First-principles data

α-cristobalite SiO2(101) with 4.9 single silanols per nm², band of the symmetric C-H stretch of CH3 bonded to C (mixed with the symmetric C-H stretch of CH2 bonded to two C; one mode per cell) at the reacting site after the step O-H* + Si(nPr)Cl3 → O-Si(nPr)Cl2* + HCl, 1.6 nm² cell
functional: rev-vdW-DF2
remark: the product may have lower forms
mean internuclear distance r of the bonds taking part in the stretch: 1.102 Å

(OH + H)/Si(100)-(2×1) with one pair on every dimer and all pairs oriented alike along the row, band of the O-H stretch of OH bonded to Si (4 modes per cell), lateral cell size 1.2 nm²
functional: rev-vdW-DF2
mean internuclear distance r of the bonds taking part in the stretch: 0.974 Å